interstitial O at the Σ3 (111)[1-10] STGB in CsCl-structured NiAl, 3.52 solute atoms per nm² by PBEsol + Landauer transport (remark: the same calculation in r2SCAN missed its lab check on pure metals' clean boundaries; may not be converged) -> excess specific resistance relative to the clean boundary 0.184 fΩ m², resistance-area product 0.863 fΩ m², mean reflection coefficient for electrons 48.3 %, areal Landauer conductance 0.5601 ×10¹⁵ S/m²
Al at the Σ11 (332)[1-10] symmetric tilt grain boundary in fcc Cu, substituting for Cu, 3.34 solute atoms per nm² by PBEsol + Landauer transport (remark: the same calculation in r2SCAN missed its lab check on pure metals' clean boundaries; may not be converged) -> excess specific resistance relative to the clean boundary 0.028 fΩ m², resistance-area product 0.210 fΩ m², mean reflection coefficient for electrons 19.1 %, areal Landauer conductance 0.9081 ×10¹⁵ S/m²
P substituting for Al at the Σ5 (310)[001] symmetric tilt grain boundary in L12 Al3Sc, 0.95 solute atoms per nm² by r²SCAN + Landauer transport (remark: this method missed its lab check on pure metals' clean boundaries; may not be converged) -> excess specific resistance relative to the clean boundary 0.22 fΩ m², resistance-area product 2.02 fΩ m², mean reflection coefficient for electrons 53.8 %, areal Landauer conductance 0.2671 ×10¹⁵ S/m²
Mo at the (11-24)[1-100] symmetric tilt grain boundary in hcp Ru, substituting for Ru, 3.1 solute atoms per nm² by LAK + Landauer transport (remark: the same calculation in r2SCAN missed its lab check on pure metals' clean boundaries; may not be converged) -> excess specific resistance relative to the clean boundary 0.010 fΩ m², resistance-area product 0.759 fΩ m², mean reflection coefficient for electrons 57.3 %, areal Landauer conductance 0.7550 ×10¹⁵ S/m²
Sn impurity at the bcc Mo Σ9 (114)[1-10] symmetric tilt GB, substituting for Mo, 2.37 solute atoms per nm² by r²SCAN + Landauer transport (remark: this method missed its lab check on pure metals' clean boundaries; may not be converged) -> excess specific resistance relative to the clean boundary 0.037 fΩ m², resistance-area product 0.928 fΩ m², mean reflection coefficient for electrons 53.3 %, areal Landauer conductance 0.5741 ×10¹⁵ S/m²
Ag substitutionals on Ti sites at the (011) TB in C54 TiSi2, 0.88 solute atoms per nm², with a the shortest axis and c the longest by LAK + Landauer transport (remark: the same calculation in r2SCAN missed its lab check on pure metals' clean boundaries; may not be converged) -> excess specific resistance relative to the clean boundary 0.456 fΩ m², resistance-area product 1.27 fΩ m², mean reflection coefficient for electrons 43.9 %, areal Landauer conductance 0.3453 ×10¹⁵ S/m²
Ta solutes at the symmetric Σ11 (113)[1-10] tilt boundary in fcc Ir, substituting for Ir, 8.16 solute atoms per nm² by PBEsol + Landauer transport (remark: the same calculation in r2SCAN missed its lab check on pure metals' clean boundaries; may not be converged) -> excess specific resistance relative to the clean boundary 0.619 fΩ m², resistance-area product 0.898 fΩ m², mean reflection coefficient for electrons 64.7 %, areal Landauer conductance 0.7209 ×10¹⁵ S/m²
S replacing Si at a (110) twin boundary in NiSi (MnP-type), 1.47 solute atoms per nm² by r²SCAN + Landauer transport (remark: this method missed its lab check on pure metals' clean boundaries; may not be converged) -> excess specific resistance relative to the clean boundary 0.19 fΩ m², resistance-area product 1.36 fΩ m², mean reflection coefficient for electrons 45.1 %, areal Landauer conductance 0.3326 ×10¹⁵ S/m²
CsCl-type RuAl Σ3 (111)[1-10] symmetric tilt boundary with Cu replacing Al, 1.62 solute atoms per nm² by LAK + Landauer transport (remark: the same calculation in r2SCAN missed its lab check on pure metals' clean boundaries; may not be converged) -> excess specific resistance relative to the clean boundary -0.11 fΩ m², resistance-area product 1.42 fΩ m², mean reflection coefficient for electrons 66.2 %, areal Landauer conductance 0.4676 ×10¹⁵ S/m²
asymmetric CSL grain boundary in bcc W (Σ = 27, 35.4°, (1 -4 1)/(-11 -4 5)) with an C interstitial, site ranked 3 of 77 from the most stable by a learned potential, 0.78 solute atoms per nm² by PBEsol + Landauer transport (remark: the same calculation in r2SCAN missed its lab check on pure metals' clean boundaries; the solute changed the boundary's structure) -> excess specific resistance relative to the clean boundary 0.061 fΩ m², resistance-area product 1.43 fΩ m², ⟨R⟩ for electrons impinging from the (1 -4 1) grain 57.7 %, ⟨R⟩ for electrons impinging from the (-11 -4 5) grain 56.8 %, areal Landauer conductance 0.4014 ×10¹⁵ S/m²
Mn at the Σ11 (113)[1-10] symmetric tilt grain boundary in fcc Rh, substituting for Rh, 2.78 solute atoms per nm² by LDA + Landauer transport (remark: the same calculation in r2SCAN missed its lab check on pure metals' clean boundaries; what a magnetic solute adds depends strongly on the functional; may not be converged) -> excess specific resistance relative to the clean boundary 0.062 fΩ m², resistance-area product 0.263 fΩ m², mean reflection coefficient for electrons 38.2 %, areal Landauer conductance 1.452 ×10¹⁵ S/m²
interstitial O at the asymmetric 31° grain boundary (-5 -3 4)/(-3 2 1) in θ-CuAl2, site ranked 12 of 88 from the most stable by a learned potential, 0.91 solute atoms per nm² by PBEsol + Landauer transport (remark: the same calculation in r2SCAN missed its lab check on pure metals' clean boundaries) -> excess specific resistance relative to the clean boundary 0.053 fΩ m², resistance-area product 0.985 fΩ m², ⟨R⟩ for electrons impinging from the (-5 -3 4) grain 49.9 %, ⟨R⟩ for electrons impinging from the (-3 2 1) grain 48.3 %, areal Landauer conductance 0.4985 ×10¹⁵ S/m²